First-principles data

Calculations on Fe2Sr3O5 (space group Immm, no. 71) with r²SCAN+U, with HSE06's ε∞ yield a static dielectric constant of 14.0.

Calculations on a (2 1 1)-oriented surface of PdTh2 (space group I4/mcm, no. 140) with r2SCAN meta-GGA yield a surface energy of 1.23 J/m2.